Compound, Space group, Theory, Average volume per atom [Å³ per atom]
Al4GaPt, "P4/mmm, no. 123", BEEF-vdW, 18.2